First-principles data

crystal & space group & method & K0 [GPa] \\
\hline
SiPo2 & P21/c & DFT (r2SCAN) & 17 \\
CsGeSe2 & C2/m, No. 12 & r²SCAN+rVV10 & 17 \\
Sb2TeS2 & Pnma & r²SCAN+D4 & 17 \\
V4GaN3 & P6_3/mmc, No. 194 & DFT (LDA) & 283 \\